DFT results

formula; case; functional; remark; relative weight of the specified vibration in the band [%]
bare α-quartz SiO2(0001), closed by siloxane bridges; "band of the scissor of CH2 bonded to C and N (mixed with the antisymmetric deformation of CH3 bonded to C; the higher in wavenumber of 2 such; one mode per cell) at the reacting site after the step Hf(NEtMe)4 → Hf(NEtMe)3* + NEtMe*, in-plane cell area of 1.4 nm²"; r²SCAN+rVV10; the product may have lower forms; 55